Simulation summary

Within GGA-PBEsol, In2NP (P3m1) is found to have an a-axis length of 3.820 angstrom and a cell parameter along the c axis of 6.372 angstrom.